Computed values

ScInAl₂O₆ (space group #8); PBEsol (remark: doubtful); hole effective mass (harmonic mean over directions): 3.528 m0
SnSiO₄ (space group #3), +2% uniaxial strain along [010], other dimensions held; PBEsol; hole effective mass (harmonic mean over directions): 4.729 m0; total energy per atom referenced to zero strain: 0.325 meV per atom; uniaxial stress σ (positive in tension): 0.826 GPa
molybdenum(IV) sulfide, sheet; GFN1-xTB (tight binding); hole effective mass (harmonic mean over directions): 1.137 m0
CuC₅N₃H₄S (space group #4), +1% biaxial strain in the (001) plane; PBE+D3(BJ) (remark: doubtful); hole effective mass (harmonic mean over directions): 2.084 m0
KLiTa2O6 (space group Pmm2), +1.6% uniaxial strain along [010]; LDA (remark: doubtful); hole effective mass (harmonic mean over directions): 1.655 m0
sodium hexafluoroantimonate(V) (space group #225), -0.8% uniaxial strain along [110]; RPBE (remark: doubtful); hole effective mass (harmonic mean over directions): 5.235 m0
HfSiC2 (space group P3m1); PBE; hole effective mass (harmonic mean over directions): 1.076 m0; Hill shear modulus: 51.24 GPa; VRH Young's modulus: 139.5 GPa; elastic tensor component C11: 292.5 GPa; elastic tensor component C12: 89.80 GPa
Ba₂ZrTiO₆ (space group #25), -3% biaxial strain in the (001) plane, other dimensions held; PBEsol (remark: doubtful); hole effective mass (harmonic mean over directions): 1.211 m0; total energy per atom referenced to zero strain: 35.42 meV per atom
MgGeO2 (space group P4/nmm); rev-vdW-DF2; hole effective mass (harmonic mean over directions): 1.149 m0
YGaO₃ (space group #167); PBE; hole effective mass (harmonic mean over directions): 1.201 m0
B₂PN (space group #115), -1.6% biaxial strain in the (001) plane; GFN1-xTB (tight binding); hole effective mass (harmonic mean over directions): 0.389 m0; total energy per atom referenced to zero strain: 7.076 meV per atom; average in-plane stress (tensile positive): -8.206 GPa
InGaAl₂P₄ (space group #8); PBEsol; hole effective mass (harmonic mean over directions): 0.269 m0